Computed values

1. o-hafnium(IV) oxide (space group Pca2₁), defect pair of a H interstitial defect and a H interstitial defect: HSE binding energy of the complex (Fermi level at the host's own trapped hole's level, energy cost of separating the pair) -0.11 eV, binding energy of the complex (EF at midgap, energy cost of separating the pair) -0.11 eV, binding energy of the complex (EF at the CBM, energy cost of separating the pair) 0.31 eV, binding energy of the complex (neutral pair from neutral constituents, energy cost of separating the pair) 3.20 eV